Simulation summary

Q: What does PBEsol ΔSCF on HSE06 geometries give for a Si atom (bonded to 1 O at 1.68 Å and 3 Si at 2.33 to 2.58 Å; 1.4 Å from the defect's centre; 0.7 Å into the Si from the interface) at an O vacancy (charge 0; 0.3 Å into the Si from the interface) in a stack of SiO2/Si(001) interface (remark: atoms' shifts narrowly missed their lab check; one small model of the interface; the frozen core made Si's shifts 12% too large in test molecules)?
A: The Si 2p XPS chemical shift from the mean binding energy inside the defect-free silicon is 1.02 eV, the initial-state (IS) core-level shift ΔEIS of Si 2p, with the mean binding energy inside the defect-free silicon taken as zero is 0.81 eV and the final-state relaxation part of the Si 2p chemical shift vs. the average line inside defect-free silicon is 0.21 eV.